Simulation summary

crystal, space group, system, theory, remark, result
BaZrO3 perovskite with 2 La on Ba sites and 1 barium vacancy per 8 f.u., -, "minimum-energy configuration among those sampled, fully optimized, Pm symmetry, a ≤ b ≤ c in pseudocubic notation, monodomain, clamped-cell response at 0 K", r2SCAN+rVV10 with PBEsol's Born charges and ε∞, "this method missed its lab check; a very soft mode makes the permittivity uncertain along one axis; the cell is polar, so this may be a frozen ferroelectric's response", smallest eigenvalue of the static dielectric tensor 34.7; intermediate principal component of the diagonalized static dielectric tensor 35.7; largest principal static dielectric constant 63.1
bare monoclinic HfO2(-111), -, "C atom (in C9H17N2Zr; bonded to H, 2 C and Zr; one of 5 alike) of the adsorbed product of the step ZrCp(NMe2)3 → Zr(C5H5)(NMe2)2* + NMe2*, coverage 0.76 per nm²", PBEsol ΔSCF on r2SCAN+rVV10 geometries, "its lab check passed, but had no case like this; the product may have lower forms", BE(C 1s) relative to E_vac of the surface prior to adsorption (single-line experimental calibration) 290.24 eV
an extra Ti atom in amorphous HfAl2O5, -, "charge +2, Fermi level at mid-gap, mean over cells' lowest sites", DD-PBE0 on r2SCAN geometries, not checked against measurements; a learned potential made the glass; the glass settled further in some cells, solution energy relative to a free Ti atom -6.31 eV
Mo atom inserted into amorphous Ta3N5, -, "charge +3, Fermi level at the gap centre, ⟨lowest-energy site⟩ averaged over the simulation cells", r2SCAN+rVV10 on r2SCAN geometries, not checked against measurements; a learned potential made the glass, solution energy relative to bulk Mo -2.02 eV; solution energy relative to a free Mo atom -8.01 eV
O at an interstitial site near the interface between (001)-oriented bixbyite In2O3 and an amorphous Al2O3 overlayer, -, "0.0 Å into the amorphous Al2O3 from interface 2, bonded to 2 Al + 1 O at charge +2, bonded to 4 In at charge -2, Fermi level at the VBM of bixbyite In2O3, against O2 molecules", r2SCAN, one site in one model; not checked against measurements, ΔHf (q = +1) 0.69 eV; ΔHf (q = 0) 1.21 eV
ordered Hf0.5Zr0.5O2, Pc, "cobalt substitutional on hafnium (Co_Hf), polar orthorhombic phase, Hf and Zr in alternate (001) planes, charge 0, spin 5/2, about C1 symmetry, nucleus: Zr with 7 O at 2.05 to 2.29 Å, 3.65 Å from the atom with the most spin", r2SCAN on HSE06 geometries, "hardly checked against measurements for such a metal; a lower, rearranged state exists; the isotropic part lacks core polarization; in a test radical the isotropic part was over 25% off the all-electron value", anisotropic component (A∥ − A_iso)/2 of the ⁹¹Zr hyperfine tensor -0.51 MHz
polar orthorhombic (Pca21) ZrO2 with La on 6.25% of the cation sites and Ta on 6.25% of the cation sites, -, "Zr28La2Ta2O64 SQS (one configuration), (001) film strained biaxially by -2%, collective polarization reversal, o-t-o path", PBEsol, not checked against measurements, "energy barrier for polarization reversal 26.3 meV per formula unit; ΔE(reversed − initial), same dopant site occupancy -6.9 meV per formula unit; ferroelectric polarization Ps along c, half of the total reversal 2P_s 57.1 μC/cm²"
Nb impurity in the Σ7 (0001) twist GB of hcp Ru, -, one impurity atom per 1.33 nm², RPBE, only its sign in r2SCAN was checked against measurements, "Rice-Wang change in work of separation per solute atom, solute at its most stable site on either fracture surface (negative if embrittling) -0.09 eV"
LaCl3(CO)⁺ → LaCl3⁺ + CO (gas phase), -, -, ωB97M-V//ωB97X-D3(BJ), not checked against measurements, dissociation energy D_0 0.58 eV
gas-phase ion-pair formation e⁻ + Y(OEt)3 → Y(OEt)2⁺ + OEt⁻ + e⁻, -, -, ωB97M-V//ωB97X-D3(BJ), not checked against measurements, thermochemical onset at 0 K 8.51 eV
β-Si3N4(0001) with 6.0 F and 6.0 NH per nm², -, "etch step (*N)2(*NH)SiF + HF(g) + HF(g) → (*N)(*NH)SiF2 + *NH + HF(g) (HF breaking the Si-N back bond (to *N), with a second HF as the proton's relay), 1.50 nm² cell", HSE06-D3(BJ)//r2SCAN+rVV10 with a CCSD(T) cluster correction, r2SCAN+rVV10 missed its lab check on barriers; the saddle may be that of another motion, "ΔE‡ relative to the adsorbed reactants 1.09 eV; transition-state energy minus the sum of the isolated reactant energies 0.55 eV; overall activation energy (maximum energy rise from any state to any later state, desorption included) 1.09 eV"
amorphous In-Ga-Zn oxide (In:Ga:Zn = 2:1:3), -, "Zn atom (bonded to 4 O; to 5 O without the defect; 3.41 Å from the defect) at interstitial H (charge -1; as H on metal; nearest metals Zn at 1.5 Å, Zn at 1.8 Å, Zn at 1.9 Å, Zn at 2.9 Å and Zn at 3.4 Å)", LAK on r2SCAN geometries, "such values missed their lab check; a learned potential made the glass; usually not the lowest form at this charge; includes a lasting rearrangement of the glass; the sign means little, as η is near 1", C_Q(⁶⁷Zn) 30.7 MHz
first saddle point on the reaction path for In–P bond rupture by HF in water-solvated In(OH)2(H2O)-PH2 (cluster model for InP), -, "2 further explicit waters, etchant at 1 mol/L, a path on which the metal first binds the new group; at this point: H transfer", ωB97M-V/SMD//B3LYP-D4, -, Wiberg bond order between the central In and the leaving P 0.69; IAO charge on the central In atom 1.45 e; net atomic charge of the leaving P from IAO population analysis 0.01 e
fluorinated bixbyite In2O3(111) surface (3.4 bridging F/nm²), -, "surface In atom (bonded to 5 O, and to O of the adsorbate; 1.6 Å below the adsorbate-free surface's top heavy atom) beside reacted acetylacetone (enol) (split into C5H7O2 (on In) and H (on O)), coverage = 0.56/nm2", PBEsol ΔSCF on r2SCAN+rVV10 geometries, "its lab check passed, but had no case like this; other products may be lower", In 3d5/2 binding energy shift relative to the substrate peak 0.17 eV
InP(110) (clean surface), -, "reaction In(CH3)3(g) → In(CH3)2* + CH3* (dissociative adsorption; In(CH3)2 goes to the P atom and CH3 to the In atom) at two bonded surface atoms (bare In and bare P), simulation box cross-sectional area: 1.47 nm2", RPBE//r2SCAN+rVV10, not checked against measurements; other bonds change too, E(product) − E(separated reactants) -0.38 eV
RhSi, Pnma, "nickel substitutional on silicon (Ni_Si), element-rich limits at μi = μi(pure element) or where a vacancy formation energy reaches zero, other compounds neglected", optB86b-vdW on r2SCAN geometries, not checked against measurements, "solution energy of Ni under Rh-rich conditions, relative to bulk Ni 1.11 eV; solution energy of Ni under Si-rich conditions, relative to bulk Ni 2.68 eV"
amorphous SiO2 bearing 2.1 trimethylsiloxy groups and 2.1 OH groups per nm², -, "etch step (*O)3Si(OSi(CH3)3) + H2O(g) → (*O)3Si(OH) + Si(CH3)3(OH)(g) (H2O replacing OSi(CH3)3), initial coordination shell of the reacting Si: 4 O at 1.59, 1.61, 1.65 and 1.65 Å, scissile bond 1.59 Å, supercell area 1.45 nm²", r2SCAN+rVV10, one patch of a glass that a learned potential made; one site of one small amorphous model, newly formed Si–O bond distance in the product state 1.61 Å
a-GaZnO (Ga:Zn = 1:2), -, "O atom (bonded to 2 Ga and 1 Zn; 3.54 Å from the defect) at an O vacancy (charge +2; the missing O was bonded to 4 Zn; nearest metals Zn at 1.9 Å, Zn at 2.1 Å, Zn at 2.4 Å, Zn at 3.0 Å and Zn at 3.3 Å)", HSE06 on r2SCAN geometries, such values missed their lab check; a learned potential made the glass, electric quadrupole coupling constant C_Q of the O-17 nucleus 4.54 MHz
"addition of one C2O4²⁻ to aqueous [Ag(C2O4)(H2O)2]⁻, giving [Ag(C2O4)2]³⁻ with release of 2 H2O", -, "ligand, in any protonation state: oxalate", ωB97M-V/C-PCM//B3LYP-D4 with no outer waters, the same calculation in ωB97M-V/SMD missed its lab check, log10 K_assoc at T = 25 °C 5.4
diffusion of the pair of substitutional P and a vacancy on Si sites along the (211) twin boundary in C11b WSi2, -, -, PBEsol, not checked against measurements, defect formation energy at the boundary minus that of the same defect in bulk WSi2 -0.60 eV
a 6-layer stack of MoS2 in AbA CaC AbA BcB CaC AbA stacking, -, "sites lettered from the bottom, anions in capitals", rev-vdW-DF2 with spin-orbit coupling, not checked against measurements, layer 5 contribution to the CBM (layers counted from the bottom) 3 %; layer 6 contribution to the CBM (layers counted from the bottom) 0.00 %
elementary step RhCl(PF3)2* → RhCl(PF3)* + PF3* on Rh(111) at an Al precoverage of 11.4 nm⁻², -, slab area 1.57 × 10⁻¹⁴ cm² per cell, r2SCAN+rVV10//rev-vdW-DF2, "the same calculation in rev-vdW-DF2 missed its lab check on clean surfaces' barriers; the surface itself rearranges; the layer rearranges into a lower form than its reference; an adsorbed state may be short-lived; it may split as it lands; counts from the reactant's rearranged layer; the top may be too high, as its layer is in a higher form than the reactant's; the search may have missed a lower arrangement of the layer; the slab's lower magnetic state isn't used", transition-state energy relative to the adsorbed reactant 1.17 eV
W substituting for Ru at the coincidence interface of RuAl(110) with Ta-terminated WC-type TaN(0001), -, "one solute atom per 1.51 nm², matched at 6:10 surface cells, rotated by 24.7°, TaN strained by 1.6% and -0.5%", RPBE, "the same calculation in r2SCAN missed its lab check; an idealized interface, with no sites tried inside the TaN; the conductor would break within itself first", "change in Griffith work of interfacial separation per solute atom (Rice-Wang, negative if embrittling), solute on the TaN fracture surface 0.78 eV"
amorphous indium gallium zinc oxide with an atomic ratio of In:Ga:Zn = 5:1:3, -, "In atom (with a share of the trapped electrons; neighbours O at 2.10, 2.24, 2.25 and 2.33 Å; nearest metal Zn at 2.58 Å; 2.61 Å from the defect) at interstitial H (charge -1; as a hydroxyl; nearest metals In at 2.5 Å, In at 2.6 Å, In at 2.6 Å, Ga at 2.7 Å and Zn at 3.0 Å)", LAK on r2SCAN geometries, "such values missed their lab check, which had only other elements; a learned potential made the glass; it may ionize in a larger cell; metals trap two of the electrons, and in HSE06 such forms are almost never as stable as charge +1", ¹¹⁵In NMR quadrupolar coupling parameter C_Q 222 MHz; η (EFG) 0.64